Within DFT (PBEsol), AgAu2N [P4/mmm] (-0.5% (001) biaxial strain) is found to have an energy relative to the unstrained structure of 0.933 meV/atom and an average in-plane normal stress (+ tensile, − compressive) of -1.461 GPa.

Within DFT (PBEsol), InGa2AlP4 [Amm2] (-2% biaxial strain in the (100) plane) is found to have an energy relative to the unstrained structure of 9.161 meV/atom and an average in-plane normal stress (+ tensile, − compressive) of -3.388 GPa.

Tl3AsSe3 [R3m] (under +0.75% shear between [1-100] and [11-20]) was studied in PET-OMat-S (machine-learned potential), where its energy relative to the unstrained structure equals 0.020 meV/atom and its τ equals 0.032 GPa.

Within SevenNet-0 (machine-learned potential), ZrMoN2 [P-3m1] (+0.5% (0001) biaxial strain) is found to have an energy relative to the unstrained structure of 0.760 meV/atom and an average in-plane normal stress (+ tensile, − compressive) of 2.195 GPa.

Within PET-OMat-S (machine-learned potential), TaNb2P3 [Cm] (under +4.5% shear between [001] and [010]) is found to have an energy relative to the unstrained structure of 18.26 meV/atom and a τ of 7.971 GPa.

Within PET-OMat-S (machine-learned potential), MnIrGa2 [P4/mmm] (ε_[100] = +0.5%, uniaxial) is found to have an energy relative to the unstrained structure of 0.179 meV/atom and a σ_uniaxial (tensile > 0) of 0.785 GPa.

cubic SrTiO3 [Pm-3m] (ε_[110] = -1.2%, uniaxial) was studied in DFT (PBE), where its energy relative to the unstrained structure equals 1.583 meV/atom and its σ_uniaxial (tensile > 0) equals -3.341 GPa.

Within Stillinger-Weber (force field), Hg4SeTe2S [Aem2] ((001) plane strained biaxially by -2.25%, remaining dimensions unchanged) is found to have an energy relative to the unstrained structure of 10.53 meV/atom and an average in-plane normal stress (+ tensile, − compressive) of -2.591 GPa.

Within SevenNet-0 (machine-learned potential), Cr2TiS4 [C2/m] (+2% uniaxial strain along [001], other dimensions held) is found to have an energy relative to the unstrained structure of 2.631 meV/atom and a σ_uniaxial (tensile > 0) of 2.427 GPa.

Fe [I4/mmm] (under +2.25% shear between [110] and [001]) was studied in SevenNet-0 (machine-learned potential) (remark: doubtful), where its energy relative to the unstrained structure equals 2.363 meV/atom and its τ equals 3.115 GPa.

ZnCdW2O8 [P2] (ε_[100] = +0.8%, uniaxial) was studied in r2SCAN meta-GGA, where its energy relative to the unstrained structure equals 0.350 meV/atom and its σ_uniaxial (tensile > 0) equals 1.103 GPa.

Within DFT (PBE), ordered Ta0.25Nb0.75N [P-6m2] (+1.5% (0001) biaxial strain) is found to have an energy relative to the unstrained structure of 10.76 meV/atom and an average in-plane normal stress (+ tensile, − compressive) of 10.38 GPa.